{"compound": "rock-salt europium monoxide", "system": "neutral H interstitial defect, 32-atom cell, O-rich", "method": "r²SCAN", "remark": "doubtful: it includes the strain energy of another functional's geometry", "ΔEf [eV]": 0.37}
{"compound": "ScInN2", "space_group": "Pmm2", "system": "neutral In vacancy (site 3 of 3), 24-atom cell, from the pure elements", "method": "GGA-PBEsol", "ΔEf [eV]": 4.68}
{"compound": "TiMoSe2Te2", "space_group": "P-6m2", "system": "neutral Ti vacancy, 24-atom cell, from the pure elements", "method": "LDA", "ΔEf [eV]": 2.25}
{"compound": "hexagonal TaSiC2", "space_group": "P6_3mc", "system": "neutral Si-on-C antisite (next to 3 Si and 1 Ta), 32-atom cell, from the pure elements", "method": "GGA-PBEsol", "ΔEf [eV]": 1.79}
{"compound": "In2GaAlO6", "space_group": "Cm", "system": "neutral O vacancy (site 1 of 6), 30-atom cell, from the pure elements", "method": "PBEsol+D3(BJ)", "remark": "doubtful: it includes the strain energy of another functional's geometry", "ΔEf [eV]": 3.81}
{"compound": "monoclinic MoW6", "space_group": "C2/m", "system": "neutral W vacancy (next to 2 Mo and 6 W), 28-atom cell, W-rich", "method": "GGA-PBEsol", "ΔEf [eV]": 3.48}
{"compound": "Y2InN3", "space_group": "I4/mmm", "system": "neutral N vacancy (next to 4 In and 2 Y), 30-atom cell, from the pure elements", "method": "GGA-PBEsol", "ΔEf [eV]": 1.55}
{"compound": "orthorhombic silver sulphide (Ag2S)", "space_group": "Cmcm", "system": "neutral S-on-Ag antisite (3-fold site), under -1% of biaxial strain in the (001) plane, 24-atom cell, S-rich", "method": "PBE+D3(BJ)", "remark": "doubtful: it includes the strain energy of another functional's geometry", "ΔEf [eV]": 0.97}